r2SCAN meta-GGA run on BiTeO4 in C2 finished: electron Fröhlich parameter αe = 2.59, polaron binding energy E_pol (electron) = 139 meV, polaron effective mass m*p (electron) = 1.5 m_0, Fröhlich coupling constant α for holes = 3.48, binding energy of the hole polaron = 189 meV, effective LO phonon energy ħω_LO = 52 meV
r2SCAN meta-GGA run on calcium magnesium nitride in P-3m1 finished: electron Fröhlich parameter αe = 0.943, polaron binding energy E_pol (electron) = 63 meV, polaron effective mass m*p (electron) = 0.30 m_0, Fröhlich coupling constant α for holes = 2.07, binding energy of the hole polaron = 139 meV, effective LO phonon energy ħω_LO = 66 meV